DFT results

Q: What does harmonic transition-state theory on RPBE//rev-vdW-DF2 give for the reaction tmm* + O* → CH2C(CH)CH2* + OH* on Ru(10-11) (tmm: trimethylenemethane)?
A: The 200 °C forward rate constant per site at unit coverages, log10(k/s⁻¹) is -1.2, the 300 °C forward rate constant per site at unit coverages, log10(k/s⁻¹) is 1.3, the 400 °C forward rate constant per site at unit coverages, log10(k/s⁻¹) is 3.1 and the log10(k_rev/s⁻¹) at 300 °C, per site at unit coverages is 5.6.

Q: What does harmonic transition-state theory on r2SCAN+rVV10//rev-vdW-DF2 give for the reaction MoCpCl* → MoCl* + (Cp)* on Mo(110) (remark: the same calculation in rev-vdW-DF2 missed its lab check on barriers)?
A: The log10 kf(200 °C) in s⁻¹ is 7.5, the log10 kf(300 °C) in s⁻¹ is 8.4, the log10 kf(400 °C) in s⁻¹ is 9.1 and the log10(k_rev/s⁻¹) at 300 °C, per site at unit coverages is 11.3.